ordered Ga₀.₁₂₅Al₀.₈₇₅N (No. 8), nickel atom occupying an aluminum lattice site (Ni_Al), an ordered alloy, on the 2a site with 4 N neighbours at a mean 1.90 Å
functional: HSE
Ni–N nearest-neighbour bond length for charge +1: 1.88 Å
off-center displacement of Ni (charge state +1): 0.03 Å
Ni–N nearest-neighbour bond length for charge 0: 1.93 Å
off-center displacement of Ni (charge state 0): 0.00 Å
Ni–N nearest-neighbour bond length for charge -1: 2.01 Å
off-center displacement of Ni (charge state -1): 0.04 Å

h-boron nitride (No. 194), nickel atom occupying a boron lattice site (Ni_B)
functional: DD-RSH-CAM
Ni–N nearest-neighbour bond length for charge +2: 1.92 Å
off-center displacement of Ni (charge state +2): 1.23 Å
Ni–N nearest-neighbour bond length for charge +1: 1.89 Å
off-center displacement of Ni (charge state +1): 1.15 Å
Ni–N nearest-neighbour bond length for charge 0: 1.79 Å
off-center displacement of Ni (charge state 0): 0.98 Å

YAl₃N₄ (No. 8), nickel atom occupying an yttrium lattice site (Ni_Y), an ordered alloy
functional: HSE
Ni–N nearest-neighbour bond length for charge +4: 1.76 Å
off-center displacement of Ni (charge state +4): 0.59 Å
Ni–N nearest-neighbour bond length for charge +3: 1.71 Å
off-center displacement of Ni (charge state +3): 0.50 Å
Ni–N nearest-neighbour bond length for charge +1: 1.85 Å
off-center displacement of Ni (charge state +1): 0.09 Å